According to rev-vdW-DF2, the reaction Ir(cod)(Cp)* → Ir(Cp)* + cod* on Ir(111) precovered with 7.4 O per nm² (1.61 nm² cell, cod: 1,5-cyclooctadiene) (remark: DFT didn't follow the whole path) has a breaking Ir-C bond distance at the TS of 2.71 Å, a ν‡ (magnitude of the imaginary frequency, fixed slab) of 20 cm-1, a net charge on the adsorbate at the saddle point (Bader partitioning) of 1.20 e and a ZPE correction to E<sub>a</sub>,fwd of 0.01 eV.